When a Si atom (bonded to 2 N and 2 C) of intact adsorbed SiMe2(NMe2)2 on fluorinated wurtzite ZnO(10-10), with 11.9 F per nm² (coverage 0.75 per nm²) is calculated with r2SCAN ΔSCF on r2SCAN+rVV10 geometries (remark: not checked against measurements; the surface is metastable, as it has a lower form; a bond of the surface opens), the Si 2p3/2 core-level shift relative to Si bonded to 2 N and 2 C in gas-phase SiMe2(NMe2)2 is 1.76 eV, the initial-state part of the Si 2p3/2 shift (relative to Si bonded to 2 N and 2 C in gaseous SiMe2(NMe2)2) is 2.62 eV and the final-state (screening) part of the Si 2p3/2 shift (relative to Si bonded to 2 N and 2 C in gaseous SiMe2(NMe2)2) is -0.86 eV.

When a Si atom (in Cl3Si; bonded to 3 Cl, and to Hf of the surface) of the adsorbed product of the step SiCl3* → SiCl2* + Cl* (earlier: Si2Cl6 dissociates at its bond to SiCl3; SiCl3 = trichlorosilyl) on clean m-HfO2(-111) (adsorbed at an areal density of 0.76/nm²) is calculated with r2SCAN ΔSCF on r2SCAN+rVV10 geometries (remark: not checked against measurements; the product may have lower forms), the Si 2p3/2 binding energy shift relative to Si bonded to 3 Cl and Si in gas-phase Si2Cl6 is -2.38 eV, the Si 2p3/2 chemical shift in the initial-state approximation, referenced to silicon bonded to 3 Cl and one Si in the free Si2Cl6 molecule is -1.33 eV and the core-hole screening contribution to the Si 2p3/2 binding energy shift with respect to Si bound to 3 Cl and another Si in gaseous Si2Cl6 is -1.05 eV.

When a Si atom (in Cl2HO3Si; bonded to O and 2 Cl, and to O of the surface) of the adsorbed product of the step O-SiHCl2* + O3 → O-SiCl2(OOOH)* (earlier: SiHCl3 binds at O-H and loses Cl as HCl) on hydroxylated α-cristobalite SiO2(101) (single silanols, 4.9 OH/nm²) (adsorbed at an areal density of 0.61/nm²) is calculated with HSE06 ΔSCF on r2SCAN+rVV10 geometries (remark: not checked against measurements; the product may have lower forms), the Si 2p3/2 core-level binding energy shift ΔEB referenced to Si coordinated by H and 3 Cl in the free SiHCl3 molecule is -0.35 eV.

When a Si atom (bonded to 2 N and 2 C) of intact adsorbed SiMe2(NMe2)2 on bare, unpassivated (101) surface of the anatase polymorph of TiO2 (adsorbed at an areal density of 0.86/nm²) is calculated with r2SCAN ΔSCF on r2SCAN+rVV10 geometries (remark: not checked against measurements), the Si 2p3/2 core-level shift relative to Si bonded to 2 N and 2 C in gas-phase SiMe2(NMe2)2 is 1.03 eV, the initial-state part of the Si 2p3/2 shift (relative to Si bonded to 2 N and 2 C in gaseous SiMe2(NMe2)2) is 2.24 eV and the final-state (screening) part of the Si 2p3/2 shift (relative to Si bonded to 2 N and 2 C in gaseous SiMe2(NMe2)2) is -1.21 eV.

We ran r2SCAN ΔSCF on r2SCAN+rVV10 geometries on a Si atom (in C2H7NSi; bonded to H and N, and to 2 O of the surface) of the adsorbed product of the step O-H* + O-SiH(NMe2)2* → (O)2SiH(NMe2)* + HNMe2 (earlier: SiH(NMe2)3 binds at O-H and loses NMe2 as HNMe2) on amorphous InGaZnO4 with 6.9 OH per nm² (coverage 0.86 per nm²) (remark: not checked against measurements; one small patch, and a learned potential made the glass; the surface is metastable, as it has a lower form; the product may have lower forms) and found that its Si 2p3/2 BE shift relative to Si bonded to H and 3 N in gaseous SiH(NMe2)3 is -0.20 eV, its initial-state part of the Si 2p3/2 shift (relative to Si bonded to H and 3 N in gaseous SiH(NMe2)3) is 0.49 eV and its final-state (screening) part of the Si 2p3/2 shift (relative to Si bonded to H and 3 N in gaseous SiH(NMe2)3) is -0.69 eV.

We ran r2SCAN ΔSCF on r2SCAN+rVV10 geometries on a Si atom (bonded to 4 Cl, and to 2 O of the surface) of intact adsorbed SiCl4 on AlN(10-10), with one OH on each top Al and one H on each top N (coverage 1.08 per nm²) (remark: not checked against measurements; the surface is metastable, as it has a lower form; at best metastable, as a reacted form is lower) and found that its silicon 2p3/2 core-electron binding energy shift (ΔCEBE) from Si bonded to 4 Cl in gaseous SiCl4 is -2.15 eV, its initial-state Si 2p3/2 chemical shift referenced to Si bonded to 4 Cl atoms in the free SiCl4 molecule is -0.87 eV and its final-state contribution to the Si 2p3/2 core-level shift relative to Si bonded to 4 Cl in gas-phase SiCl4 is -1.28 eV.

We ran RPBE ΔSCF on r2SCAN+rVV10 geometries on a Si atom (bonded to 3 H, and to 2 Ti of the surface) of intact adsorbed SiH3 on clean (100)-oriented TiN surface (adsorbed at an areal density of 0.86/nm²) (remark: not checked against measurements) and found that its EB(Si 2p3/2) + Φ(adsorbate-free surface) − EB(Si 2p3/2 of Si bonded to 4 H in gas-phase SiH4) is -4.66 eV.

We ran r2SCAN ΔSCF on r2SCAN+rVV10 geometries on a Si atom (bonded to 3 H and N, and to Ru of the surface) of intact adsorbed SiH3(NEt2) on Ru(0001)-(2×2) with 0.25 ML of O in hcp sites (adsorbed at an areal density of 0.99/nm²) (remark: not checked against measurements; at best metastable, as a reacted form is lower) and found that its core-level Si 2p3/2 binding-energy shift (relative to Si bonded to 3 H and N in gaseous SiH3(NEt2), after adding the adsorbate-free surface's work function) is -0.83 eV, its initial-state part of the Si 2p3/2 shift (relative to Si bonded to 3 H and N in gaseous SiH3(NEt2), after adding the adsorbate-free surface's work function) is 1.68 eV and its final-state (screening) part of the Si 2p3/2 shift (relative to Si bonded to 3 H and N in gaseous SiH3(NEt2), after adding the adsorbate-free surface's work function) is -2.51 eV.